Calculated properties

antifluorite sodium selenide, -1% uniaxial strain along [001]
functional: GGA-PBEsol
energy relative to the unstrained cell: 0.339 meV/atom
uniaxial stress, positive in tension: -0.388 GPa

ZrMoS<sub>4</sub>, 2D form, +3.6% biaxial strain in its plane
functional: GFN1-xTB (tight binding)
energy relative to the unstrained cell: 26.75 meV/atom
mean in-plane stress, positive in tension: 3.186 N/m

brookite (titanium dioxide), -0.8% biaxial strain in the (010) plane
functional: MACE-MPA-0+D3(BJ) (machine-learned potential)
energy relative to the unstrained cell: 1.140 meV/atom
mean in-plane stress, positive in tension: -2.095 GPa

Sc<sub>2</sub>GaN<sub>3</sub> (P-3m1), +0.5% biaxial strain in the (0001) plane
functional: GGA-PBEsol
energy relative to the unstrained cell: 0.697 meV/atom
mean in-plane stress, positive in tension: 2.415 GPa

BiCoS<sub>3</sub> (P4mm), -1% uniaxial strain along [001]
functional: GGA-PBEsol
remark: doubtful
energy relative to the unstrained cell: 0.109 meV/atom

titanium tetrabromide (C2/c), +1.2% biaxial strain in the (001) plane
functional: PBE+D3(BJ)
energy relative to the unstrained cell: 0.318 meV/atom
mean in-plane stress, positive in tension: 0.248 GPa

LiMg6InO8 (P4/mmm), +0.75% biaxial strain in the (110) plane
functional: GGA-PBE
energy relative to the unstrained cell: 0.983 meV/atom
mean in-plane stress, positive in tension: 2.352 GPa

TiMoNb3Ru5 (Pm), +3% uniaxial strain along [100]
functional: MACE-MPA-0 (machine-learned potential)
energy relative to the unstrained cell: 17.38 meV/atom
uniaxial stress, positive in tension: 2.417 GPa

MgZnTe<sub>2</sub> (R3m), -1% uniaxial strain along [11-20]
functional: MACE-MPA-0 (machine-learned potential)
energy relative to the unstrained cell: 0.461 meV/atom
uniaxial stress, positive in tension: -0.461 GPa

BaSrO2 (R-3m), -3.6% biaxial strain in the (11-20) plane, other dimensions held
functional: AM05
energy relative to the unstrained cell: 32.58 meV/atom
mean in-plane stress, positive in tension: -8.287 GPa

Y5Si3 (P63/mcm), -1.5% uniaxial strain along [0001]
functional: PET-OMAD-S (machine-learned potential)
energy relative to the unstrained cell: 1.593 meV/atom
uniaxial stress, positive in tension: -1.425 GPa

Si3Ge5 (Pm), +2% biaxial strain in the (010) plane
functional: GGA-PBE
energy relative to the unstrained cell: 8.968 meV/atom
mean in-plane stress, positive in tension: 3.041 GPa

CaH2O2 (P-3m1), +3% biaxial strain in the (0001) plane
functional: PBE+D3(BJ)
energy relative to the unstrained cell: 6.883 meV/atom
mean in-plane stress, positive in tension: 3.673 GPa

Pb<sub>2</sub>ZrNbO<sub>6</sub> (P4/mmm), -1.2% uniaxial strain along [100]
functional: PET-OMAD-S (machine-learned potential)
energy relative to the unstrained cell: 0.758 meV/atom
uniaxial stress, positive in tension: -1.515 GPa

TlGaBi<sub>2</sub> (P4/mmm), +2% biaxial strain in the (001) plane, other dimensions held
functional: PET-OMAD-S (machine-learned potential)
energy relative to the unstrained cell: 6.888 meV/atom
mean in-plane stress, positive in tension: 1.901 GPa

AlIn<sub>3</sub>O<sub>6</sub> (R3), -2.4% biaxial strain in the (11-20) plane
functional: SevenNet-l3i5 (machine-learned potential)
energy relative to the unstrained cell: 11.71 meV/atom
mean in-plane stress, positive in tension: -6.751 GPa

Li<sub>3</sub>Ag<sub>3</sub>Sn<sub>2</sub> (Pmm2), +2% biaxial strain in the (001) plane, other dimensions held
functional: PET-OMAD-S (machine-learned potential)
energy relative to the unstrained cell: 6.205 meV/atom
mean in-plane stress, positive in tension: 2.615 GPa

Hf<sub>2</sub>ZrNb<sub>2</sub>N<sub>5</sub> (Immm), +2.25% biaxial strain in the (001) plane, other dimensions held
functional: PET-OMAD-S (machine-learned potential)
energy relative to the unstrained cell: 20.23 meV/atom
mean in-plane stress, positive in tension: 12.54 GPa

HfZr<sub>2</sub>TiO<sub>8</sub> (I-4), -1% uniaxial strain along [110]
functional: MACE-MPA-0 (machine-learned potential)
energy relative to the unstrained cell: -0.414 meV/atom
uniaxial stress, positive in tension: 1.023 GPa

mixed-valence perovskite CsAuI<sub>3</sub>, +2.4% biaxial strain in the (100) plane, other dimensions held
functional: GGA-PBE
energy relative to the unstrained cell: 2.516 meV/atom
mean in-plane stress, positive in tension: 0.360 GPa

Zn3SSeTe (Cm), uniaxial [010] strain of -2.4%, laterally clamped
functional: Stillinger-Weber (force field)
energy relative to the unstrained cell: 6.677 meV/atom
uniaxial stress, positive in tension: -3.902 GPa

Sc<sub>2</sub>InAl<sub>3</sub>N<sub>6</sub> (Amm2), +1% biaxial strain in the (001) plane
functional: GGA-PBE
energy relative to the unstrained cell: 1.832 meV/atom
mean in-plane stress, positive in tension: 3.148 GPa

Zn<sub>4</sub>GeSiO<sub>8</sub> (I-4), +1% uniaxial strain along [110]
functional: rigid-ion Morse (force field)
energy relative to the unstrained cell: 0.345 meV/atom
uniaxial stress, positive in tension: 0.952 GPa

FeMnNi (Fmm2), -1% uniaxial strain along [100]
functional: MEAM (force field)
energy relative to the unstrained cell: 0.309 meV/atom
uniaxial stress, positive in tension: -0.822 GPa

NaInSe2 (R-3m), +2.4% uniaxial strain along [1-100], other dimensions held
functional: GGA-PBEsol
energy relative to the unstrained cell: 3.353 meV/atom
uniaxial stress, positive in tension: 1.940 GPa

Mg<sub>2</sub>CdZnO<sub>4</sub> (Pm), +2.25% shear strain between [001] and [010]
functional: AM05
energy relative to the unstrained cell: 0.616 meV/atom
shear stress: 0.668 GPa

α-lithium nitride, -3% biaxial strain in the (10-10) plane
functional: PET-MAD-S 1.6 (machine-learned potential)
energy relative to the unstrained cell: 8.190 meV/atom
mean in-plane stress, positive in tension: -4.258 GPa

CaPbTi<sub>2</sub>O<sub>6</sub> (Pmm2), -2.25% uniaxial strain along [010], other dimensions held
functional: CHGNet 0.3.0 (machine-learned potential)
remark: doubtful: it relaxed to a cell whose proportions differ from the given one's by over 8%
energy relative to the unstrained cell: 2.995 meV/atom
uniaxial stress, positive in tension: -3.134 GPa

TiSiO4 (Cmmm), +4.5% uniaxial strain along [001], other dimensions held
functional: GGA-PBEsol
energy relative to the unstrained cell: 29.27 meV/atom
uniaxial stress, positive in tension: 22.25 GPa

SnSi7C8 (Cm), -1% biaxial strain in the (001) plane
functional: GGA-PBEsol
energy relative to the unstrained cell: 3.663 meV/atom
mean in-plane stress, positive in tension: -5.335 GPa

Sn<sub>2</sub>GeSiO<sub>8</sub> (Pm), +0.5% biaxial strain in the (001) plane
functional: MACE-MPA-0 (machine-learned potential)
energy relative to the unstrained cell: 0.504 meV/atom
mean in-plane stress, positive in tension: 1.516 GPa

orthorhombic gadolinium scandate, +1.5% uniaxial strain along [100]
functional: rigid-ion Morse (force field)
energy relative to the unstrained cell: 2.117 meV/atom
uniaxial stress, positive in tension: 3.557 GPa